Crystal  Space group  System  Method  Remark  Result
clean InAs (110)  -  reaction Te(C2H5)2(g) → TeC2H5* + C2H5* (dissociative adsorption; TeC2H5 goes to the In atom and C2H5 to the As atom) at two bonded surface atoms (bare In and bare As), 1.57 nm² surface cell  transition-state theory on r²SCAN+rVV10  this method missed its lab check on barriers  log₁₀ of the first-order rate constant for reaction from the adsorbed state, in s⁻¹, at 400 °C 0.2; log₁₀ of the first-order rate constant for reaction from the adsorbed state, in s⁻¹, at 550 °C 2.7; log₁₀ of the first-order rate constant for reaction from the adsorbed state, in s⁻¹, at 700 °C 4.4
reaction Pt(CH2CHCH2)2* → Pt(CH2CHCH2)* + CH2CHCH2* on Si-terminated PtSi(011) (axes b < a < c) precovered with 17.7 Pt per nm²  -  surface cell area 1.58 nm²  RPBE//rev-vdW-DF2  the surface itself rearranges; it binds differently on the clean surface  ΔEa,app (covered − clean), with gas-phase reference states 0.61 eV
clean W(100)  -  one impact of a neutral 25 eV He atom, normally incident, aimed 1.45 Å from a top-layer W atom and 1.35 Å from one 1.5 Å deep, substrate temperature 0 K, depths relative to the highest substrate atom, negative above it  r²SCAN molecular dynamics  the total energy wasn't well conserved; one trajectory, not a mean  slab KE at t = 12.1 fs 0.05 eV; slab KE at t = 14.4 fs 0.11 eV; slab KE at t = 25.6 fs 0.90 eV; slab KE at t = 56.6 fs 3.80 eV; slab KE at t = 134.8 fs 8.28 eV; slab KE at t = 258.9 fs 6.51 eV
beta-SiC  -  (B_Si + B_C) complex, 3C polytype, charge -1, spin 1/2, about C3v symmetry, nucleus: Si with 3 C at 1.89 to 1.92 Å and 1 B at 1.93 Å, 1.93 Å from the atom with the most spin, mean of 3 alike  HSE  the isotropic part lacks core polarization  A_iso(²⁹Si) 11.5 MHz; anisotropic ²⁹Si hyperfine constant b (A∥ = a + 2b) -1.52 MHz
amorphous In-Ga oxide (In:Ga = 1:5)  -  In atom (bonded to 6 O at 2.07 to 2.44 Å), defect-free, quenched sample 5  LAK on r²SCAN geometries  such values missed their lab check, which had only other elements; a learned potential made the glass  ¹¹⁵In C_Q 335 MHz
Langmuir–Hinshelwood step acac(a) + H₂O(a) → Hacac(a) + OH(a) over Rh(100)  -  Hacac: acetylacetone (enol), acac: acetylacetonate  harmonic transition-state theory on rev-vdW-DF2  this method missed its lab check on barriers  log10 of the forward rate constant in site⁻¹ s⁻¹ at 200 °C and unit coverages 10.4; log10 of the forward rate constant in site⁻¹ s⁻¹ at 300 °C and unit coverages 10.3; log10 of the forward rate constant in site⁻¹ s⁻¹ at 400 °C and unit coverages 10.3; log10 of the reverse rate constant in s⁻¹ at 300 °C, per site at unit coverages 9.5
vacuum-separated HfO₂ (100) slab containing 6 cation planes and constructed from the nonpolar orthorhombic structure (space group Pbcn)  -  reference cell for hkl: 4.9 × 5.7 × 5.2 Å, O → NH substitutions per face: 1 per 30 Å²  one-shot HSE06 on r²SCAN+rVV10 orbitals and geometries  not checked against measurements; it may have no barrier to the lower form; only metastable  γ_surf (mean of both faces, relative to the crystal and free NH3 and H2O at 0 K) 2.65 J/m^2; excess energy over the bulk monoclinic (P21/c) polymorph and free NH₃ and H₂O molecules at 0 K 882.8 meV per cation; reaction energy relative to the bare film per O replaced by NH, with NH₃ consumed and H₂O released (negative if favorable) 1.292 eV
bulk InAs (F-43m) in which 1.56% of the arsenic sites are occupied by nitrogen (impurity density 2.8×10²⁰ cm⁻³)  -  ordered array of neutral impurities with -43m local symmetry, at the pure host's r2SCAN+rVV10 lattice parameters  r²SCAN  not checked against measurements  interatomic distance from N averaged over its first nearest neighbors (1NN) 2.258 Å; displacement of the N atom from its ideal lattice site 0.00 Å; average first-shell distance around the replaced atom in the undoped lattice 2.634 Å
amorphous 2:3:1 indium-gallium-zinc oxide  -  O atom (bonded to 1 In and 2 Ga; 3.38 Å from the defect) at an O vacancy holding two H (charge +2; as one H on metal and a hydroxyl; the missing O was bonded to 2 In and 2 Ga; nearest metals Ga at 1.9 Å, Ga at 2.4 Å, In at 2.5 Å, In at 3.0 Å and In at 3.4 Å)  LAK on r²SCAN geometries  such values missed their lab check; a learned potential made the glass  oxygen-17 quadrupolar coupling C_Q 4.83 MHz
In-Zn-O in the amorphous phase (In:Zn at. ratio 1:2)  -  Zn atom (bonded to 4 O; 3.82 Å from the defect) at interstitial H (charge -1; as a hydroxyl; nearest metals Zn at 2.2 Å, Zn at 2.4 Å, Zn at 2.5 Å, In at 2.7 Å and In at 2.7 Å)  r²SCAN  such values missed their lab check; a learned potential made the glass; metals trap two of the electrons, and in HSE06 such forms are almost never as stable as charge +1; includes a lasting rearrangement of the glass; the sign means little, as η is near 1  C_Q(⁶⁷Zn) 22.9 MHz; electric field gradient asymmetry parameter 0.92
HfZrO₄ (hafnium zirconium oxide)  P2₁, #4  Ce_Hf center, alloy with an ordered atomic arrangement  HSE  less sure for a partly filled d or f shell; the host's gap may be too narrow; not checked against measurements  (0/1-) charge transition level above the VBM 3.47 eV; (0/1-) charge transition level below the CBM 2.26 eV
(101)-oriented alpha-cristobalite SiO₂ with a silanol number of 4.9 OH/nm2 (all single silanols)  -  reaction Si-O-H* + SiH3(NiPr2) → Si-O-SiH3* + HNiPr2 (next cycle's ligand exchange; following O-H* + SiCl4 → O-SiCl3* + HCl and then O-SiCl3* + H2O → O-SiCl2(OH)* + HCl and then O-SiCl2(OH)* + H2O → O-SiCl(OH)2* + HCl and then O-SiCl(OH)2* + H2O → O-Si(OH)3* + HCl; the grafted Si is bonded to one O of the surface), 1.63 nm² supercell  r²SCAN+rVV10  the saddle covers only part of the step  zero-point energy correction to the activation barrier from the adsorbed state 0.07 eV; ZPE correction to the TS energy (relative to separated reactants) 0.06 eV
Rh-Al compound RhAl  Pm3̄m, #221  under uniaxial tension along [100], all other stress components relaxed  GGA-PBEsol  not checked against measurements; in r2SCAN an instability sets in before the peak  engineering tensile strain at peak stress 55 %
amorphous 1:3:2 indium-gallium-zinc oxide  -  O atom (of a hydroxyl; neighbours Zn at 2.05 Å (which has 4 O), Zn at 2.15 Å (4 O), In at 2.30 Å (5 O); H at 0.970 Å; 0.97 Å from the defect) at interstitial H (charge -1; as a hydroxyl; nearest metals Zn at 2.6 Å, Zn at 2.7 Å, Ga at 2.7 Å, In at 2.8 Å and Ga at 2.9 Å)  r²SCAN ΔSCF  a learned potential made the glass; metals trap two of the electrons, and in HSE06 such forms are almost never as stable as charge +1; without the cell's charged background, about 0.2 eV higher per unit of positive charge  O 1s chemical shift in binding energy, referenced to the average of all O sites in the defect-free film 0.45 eV
bare Pt(111)  -  ordered monolayer of the carboxylic acid C9H18O2 (R-COOH → RCOO* + ½ H2, R = octyl), 4.28 molecules per nm², 2 per cell  optB88-vdW on rev-vdW-DF2 geometries  this kind of calculation missed its lab check; such changes were mostly too negative; noisy by about 0.05 eV  work-function modification Δϕ due to the coating -2.01 eV
Al(CH3) adsorbed on Al-terminated γ-TiAl(110) precovered with 15.3 Al per nm²  -  surface cell area 1.37 nm²  RPBE//rev-vdW-DF2  the same calculation in rev-vdW-DF2 missed its lab check on clean surfaces  E_form (ref. Al(s), CH₄(g), H₂(g)) 0.05 eV; change in adsorption energy relative to the clean surface (positive = weaker binding) 0.09 eV
argutite (GeO₂)  -  As_O center  r²SCAN with HSE06 band edges  the host's gap may be too narrow; this method missed its lab check  (1+/0) charge transition level above the VBM 2.60 eV; (1+/0) charge transition level below the CBM 1.15 eV
bare Si₀.₅Ge₀.₅(100) in the p(2×2) buckled-dimer reconstruction  -  Ga atom (in C2H6Ga; bonded to 2 C, and to Ge of the surface) of reacted GaMe3 (split into C2H6Ga (on Ge) and CH3 (on Si)), surface coverage 0.82 nm⁻²  r²SCAN ΔSCF on r²SCAN+rVV10 geometries  its lab check passed, but had no case like this; one random arrangement of the alloy; its calibration, in a metal, may not carry over; other products may be lower  EB(Ga 2p3/2) (adsorbate-free surface E_vac = 0, calibrated to one experimental line) 1122.05 eV
amorphous 2:1:1 indium-gallium-zinc oxide  -  O atom (bonded to 3 In and 1 Ga; 3.21 Å from the defect) at an O vacancy holding one H (charge +1; as H on metal; the missing O was bonded to 3 In and 1 Zn; nearest metals In at 2.0 Å, Zn at 2.0 Å, In at 2.3 Å, In at 2.4 Å and Ga at 3.2 Å)  r²SCAN  not checked against measurements; a learned potential made the glass; without the cell's charged background, about 0.2 eV higher per unit of positive charge; with the core hole its sign may differ  O 1s BE shift (initial state only) vs. mean O BE of the defect-free film 0.35 eV; initial-state O 1s core-level shift (CLS) from the same atom's binding energy in the pristine structure 0.15 eV
amorphous HfO2 on monolayer WSe2  -  O atom (bonded to 3 Hf at 1.99 to 2.18 Å; 3.2 Å from the defect's centre; 6.3 Å into the amorphous HfO2 from the other interface) at an O vacancy (charge +2; 6.4 Å into the amorphous HfO2 from the interface) in a stack  PBEsol ΔSCF on HSE06+D3(BJ) geometries  atoms' shifts narrowly missed their lab check; one small model of the interface; includes a wider rearrangement of the stack; an unsure alignment; atoms move off their sites; the defect has rebonded away from its first site  O 1s BE shift vs. the same atom without the defect 0.48 eV; O 1s initial-state shift referenced to the same atom without the defect 0.46 eV; O 1s chemical shift due to final-state effects, relative to the same atom in the defect-free system 0.02 eV
Si-doped t-Hf₀.₇₅Zr₀.₂₅O₂ (P42/nmc, 3.12% Si on cation sites)  -  0 GPa, Hf₂₃Zr₈SiO₆₄ quasirandom supercell, single configuration  HSE06 on r²SCAN+rVV10 geometries  the same calculation in r2SCAN+rVV10 missed its lab check; the tetragonal cell is distorted, and is tetragonal only on average  energy difference from the polar Pca2_1 phase, E − E(Pca2_1) 8.5 meV per formula unit
amorphous 2:1:2 indium-gallium-zinc oxide  -  In atom (bonded to 5 O at 2.03 to 2.46 Å), no defects, quench #6  r²SCAN with semicore states  such values missed their lab check, which had only other elements; a learned potential made the glass  ¹¹⁵In C_Q -328 MHz
TaSi₂ (tantalum silicide)  P6₂22, #180  Sᵢ center, lowest-energy site, kick-out configuration: S on Si site with the Si atom ejected, S coordinated by 3 Si and 4 Ta, host Si off lattice sites  r²SCAN  -  S vibrational energy ħω (lowest of three modes, frozen host lattice) 35 meV; second-lowest of the three local vibrational mode energies of S (host atoms fixed) 37 meV; highest vibrational mode energy ħω of S (host atoms fixed) 49 meV
aqueous reaction H2O2 + H16GeO2Si9 (SMILES O[Si]1(O)[SiH]2[SiH2][SiH]3[SiH2][SiH]([SiH2]2)[SiH2][GeH]1[SiH2]3) → H2O + H16GeO3Si9 (SMILES O[Si]1(O)[O][GeH]2[SiH2][SiH]3[SiH2][SiH]([SiH2][SiH]1[SiH2]3)[SiH2]2)  -  un-ionized molecules at 1 M in pure water, without explicit solvation  LC-ωPBE-D3(BJ)/SMD//B3LYP-D4  checked against only a few measurements  G(products) − G(reactants) at 25 °C -438.0 kJ mol⁻¹